DFT results

Q: What does r2SCAN meta-GGA give for Sr2Mn2As2O [Pccm]?
A: The magnetic moment is 0.00 μB/atom.